At the HSE06 ΔSCF on r²SCAN+rVV10 geometries level, a surface Hf atom (bonded to 6 O, and to N of the adsorbate; 1.1 Å below the adsorbate-free surface's top heavy atom) beside intact adsorbed NF3 on bare monoclinic HfO2(-111) (coverage 0.76 per nm²) (remark: its lab check passed, but had no case like this; its calibration, in a metal, may not carry over; at best metastable, as a reacted form is lower; less sure for a transition metal in a compound) shows a Hf 4f7/2 BE (vs. E_vac of the adsorbate-free surface, one-point calibration to experiment) of 21.84 eV.